Sc6Pd7Ga16 [Fm-3m, #225] | r2SCAN | mass per unit volume 7.34 g cm⁻³ | signed distance to the hull of all other phases (positive above) 70 meV atom⁻¹ | energy of cohesion 4.04 eV atom⁻¹ | D(EF) 0.46 per eV per atom
Sb3Te2 [P-3m1], (0001) surface, slab: large | r2SCAN | DFT-r2SCAN adsorption energy of atomic hydrogen 0.93 eV | *OOH adsorption energy ΔE from r2SCAN 4.381 eV | r²SCAN adsorption energy difference ΔE_H − ΔE_OOH -3.45 eV
Cu3In2GaSe6(001) [C2, #5] | r2SCAN | surface energy per unit area 0.41 J/m^2
Sc2GeSe [R-3m] | HSE06 | calculated band gap 0.00 eV
UZrC2 [R-3m, #166], fluorine in an interstitial position | r2SCAN | F–host binding energy for a single guest atom 1.79 eV | volume change on inserting one F atom 8.7 Å3 | M_tot(host cell + one F atom) − M_tot(host cell) 0.88 μ_B
CaAu4Zn2 [I4/mmm] | r2SCAN | bulk modulus 106 GPa
MgZr2N [R-3m, #166] | PBEsol | magnetic moment per atom 0.00 μB/atom
ThGeTe [I4/mmm, #139] | r²SCAN+rVV10 | magnetic moment per atom 0.00 μB/atom
NaBa3PdO6 [R-3c, #167] | r2SCAN | formation energy from the elements -2.06 eV atom⁻¹
LaNi [Cmcm, #63] | r2SCAN | calculated band gap 0.00 eV [measured: band gap 0 eV (a metal, no gap)]
Ti4SiN2 [Cmcm], neutral N vacancy | r2SCAN | change in total cell magnetization due to one vacancy 0.00 μ_B
Hf2Ti3N4 [P-3m1, #164], oxygen in an interstitial position | revTPSS | O–host binding energy for a single guest atom 4.61 eV | volume change on inserting one O atom 1.7 Å3 | M_tot(host cell + one O atom) − M_tot(host cell) 0.00 μ_B
Sc5Rh2Ga4(120) [Pbam, #55] | r2SCAN | surface energy per unit area 1.52 J/m^2
Ce2NdNi9 [R-3m, #166] | r2SCAN (remark: 4f moments left out) | magnetic moment per atom 0.00 μB/atom
TiNb4Mo3 [Pmmm, #47] | r2SCAN | bulk modulus 200 GPa
BaCa2Sn2O7 [Cmc21, #36] | r2SCAN | bulk modulus 140 GPa
Ga3GeCN3 [Pm, #6] | HSE06 | calculated minimum vertical gap between the valence and conduction bands 3.23 eV | mass per unit volume 6.06 g cm⁻³ | signed distance to the hull of all other phases (positive above) 131 meV atom⁻¹
Sc2Al3 [Fdd2], (011) surface | r²SCAN+rVV10 | surface energy per unit area 1.64 J/m^2
Th2Al [I4/mcm, #140] | r2SCAN | G-modulus 28 GPa | Young's modulus 74 GPa
Cd2SnSiAs4 [I-4, #82] | r²SCAN+rVV10 | bulk modulus 64 GPa
Pd3Se4(0001) [R-3m, #166] | vdW-DF-cx | surface energy per unit area 0.39 J/m^2
Sc6Co2Al(101) [Immm, #71] | r2SCAN | surface energy per unit area 1.46 J/m^2
La2Au5Ge3(103) [P4mm, #99] | r2SCAN | surface energy per unit area 0.79 J/m^2
Ba3SnP3 [P21/c] | r²SCAN+rVV10 | hydrogenic acceptor level depth EA − EV 16.3 meV | acceptor Bohr radius 17.1 Å | donor level depth EC − ED (hydrogenic model) 20.7 meV | donor Bohr radius 13.7 Å | static permittivity εs in the screened Coulomb potential of a point charge 25.2